Calculated properties

formula & system & functional & remark & result \\
\hline
the gas-phase ion-pair formation e⁻ + BF3(thf) → BF2(thf)⁺ + F⁻ + e⁻ & thf: tetrahydrofuran & CCSD(T)//ωB97X-D3(BJ) & not checked against measurements & thermochemical onset at 0 K 8.70 eV \\
H-free amorphous silicon oxycarbide with 9 at.% C (Si₄₂C₁₀O₆₄ model) & reaction Si-O + CH3OH → Si-OCH3 + H-O of one molecule with one Si-O bond, reaction product at one 1.67 Å bond chosen for a low-energy saddle point, where the attacked Si had 4 O neighbours and the leaving O had 2 Si, its other bond lying at 133° to this one & r2SCAN+rVV10 & the glass is a bond-switching model & distance between the attacked Si and the leaving O 3.21 Å; Si–O distance (attacked atom to the molecule's O) 1.62 Å; distance between the O of the molecule and the transferred H 1.71 Å; leaving O–transferred H separation 0.98 Å \\
α-SnO & K at the Sn position adjacent to Y at the Sn position, charge 0, atom: Y with 4 O at 2.15 to 2.25 Å, part of the defect & r2SCAN & - & net Bader charge on Y in the ground state 2.12 e \\
bare Cu(111) facet & reaction F* + SiMe3* → SiMe3F (ligand's removal by a reducing agent's fragment; following SiMe3F → SiMe3* + F*; the grafted Si is bonded to three Cu of the surface), surface supercell of 0.88 nm² & rev-vdW-DF2//r2SCAN+rVV10 & not checked against measurements & reaction energy with products at infinite separation -0.71 eV; E_rxn, adsorbed final state, no desorption -1.03 eV; desorption energy of the gaseous product 0.32 eV \\
lone Mn atom adsorbed on Pt(111) with both in-plane lattice constants expanded by 1.5% & - & transition-state theory on PBEsol & not checked against measurements & single-path hopping rate in the most favourable direction at 25 °C 5.9e+09 s⁻¹; single-path hopping rate in the most favourable direction at 100 °C 2e+10 s⁻¹; single-path hopping rate in the most favourable direction at 250 °C 8.2e+10 s⁻¹ \\
bare α-quartz SiO₂(0001), closed by siloxane bridges & band of the antisymmetric C-H stretch of CH3 bonded to N (the lower in wavenumber of 2 such; 2 modes per cell) at the reacting site after the step SiMe3(NMe2) → SiMe3* + NMe2*, simulation cell of 1.4 nm² & PBEsol & not checked against measurements; the product may have lower forms & surface-normal component of the infrared intensity per cell 13 km/mol \\
near-interfacial nitrogen vacancy in the Si₃N₄/GaN(11̄00) system & z = 0.5 Å into GaN, with z = 0 at interface 2, site surrounded by 3 Ga and 1 Si nearest neighbours & HISS & one site in one model; includes a wider rearrangement of the stack; involves a charge at which the stack's own anions bond to each other; not converged with the cell's size; the same calculation in HSE06 missed its lab check & (+3/+1) charge transition level above the VBM of GaN 1.67 eV \\
interstitial H in amorphous In-Ga-Zn oxide (In:Ga:Zn = 3:1:1) & 168-atom sample no. 5 & r2SCAN + transition-state theory & a learned potential made the glass; not checked against measurements & H/D isotope effect on diffusivity (DH/DD) at 100 °C 2.3; H/D isotope effect on diffusivity (DH/DD) at 200 °C 1.9; H/D isotope effect on diffusivity (DH/DD) at 300 °C 1.7; H/D isotope effect on diffusivity (DH/DD) at 400 °C 1.6 \\